Compound  Space group  Functional  Remark  Bulk over shear modulus  Longitudinal sound speed [km/s]  Transverse sound speed [km/s]  Mean sound speed [km/s]  Debye temperature [K]  Minimum lattice thermal conductivity [W/(m K)]
Ga4InAg3La2  P-4m2  r2SCAN  metallic, and in good metals electrons carry most of the heat  2.19  4.09  2.18  2.43  260  0.61
C20H17F5N2O2  P1  r²SCAN+rVV10  -  1.99  3.45  1.89  2.11  299  0.91
Zn6RhMn  Fm-3m  r2SCAN  metallic, and in good metals electrons carry most of the heat  2.36  4.78  2.49  2.78  347  0.95
ZrSrF6  Fm-3m  r2SCAN  -  2.74  5.23  2.59  2.91  310  0.74
Zn2SrGe2  I4/mmm  r2SCAN  metallic, and in good metals electrons carry most of the heat  2.71  3.93  1.96  2.20  239  0.58
SnZrS4  C2/m  r²SCAN+rVV10  -  1.66  3.94  2.28  2.53  264  0.58
FeCrN2  I-42d  r2SCAN  metallic, and in good metals electrons carry most of the heat  3.15  7.25  3.43  3.86  519  1.6
PtNdSi  I41md  r2SCAN  metallic, and in good metals electrons carry most of the heat  2.90  4.35  2.11  2.37  255  0.62
Pd2ZrSi2  Cmc21  r2SCAN  metallic, and in good metals electrons carry most of the heat  2.50  5.89  3.01  3.37  400  1.1
Sm3Co6Sn5  Immm  r2SCAN  metallic, and in good metals electrons carry most of the heat  1.72  4.33  2.48  2.76  307  0.72
AlAg5La6  Cmmm  r2SCAN  metallic, and in good metals electrons carry most of the heat  3.07  3.31  1.58  1.77  174  0.39
NbP2S6  P1  r²SCAN+rVV10  -  1.48  3.96  2.36  2.61  277  0.61
In4As3Se  I-42m  r²SCAN+rVV10  metallic, and in good metals electrons carry most of the heat  4.49  3.50  1.45  1.64  158  0.37
Au2CaP4  Fddd  r2SCAN  -  3.75  3.47  1.54  1.73  185  0.47
CaAg2In2  C2/m  r2SCAN  metallic, and in good metals electrons carry most of the heat  3.54  3.32  1.51  1.70  174  0.42
NbMn2Pd9  P4/mmm  r2SCAN  metallic, and in good metals electrons carry most of the heat  2.57  4.97  2.52  2.82  340  0.91